| Crystal | Symmetry | Case | Method | Dissociative adsorption barrier of gas-phase CO$_2$ (RPBE) [eV] | RPBE transition-state energy for CO$_2$ dissociation [eV] | Final-state energy E$_{FS}$ for CO$_2$ dissociation (adjacent fragments, RPBE) [eV] |
|---|---|---|---|---|---|---|
| Rh$_4$Ga$_5$ | C2/m | (010)-oriented surface | RPBE | 0.92 | 0.92 | 0.24 |